Within DFT (PBEsol), Sr-doped polar orthorhombic HfO2 (Pca2₁) with Sr on 6.25% of cation sites and charge-compensating vacancies on 3.12% of O sites ((001) film at 0% biaxial strain, one quasi-random Hf30Sr2O62 cell, uniform polarization reversal with the polar and spacer layers swapping roles) (remark: the same calculation in r2SCAN+rVV10 missed its lab check; real films switch at far lower fields) is found to have an intrinsic coercive field from max. dE/dP along the path, forward switching of 8.1 MV/cm and an intrinsic coercive field from the maximum slope of the switching path, backward of 5.3 MV/cm.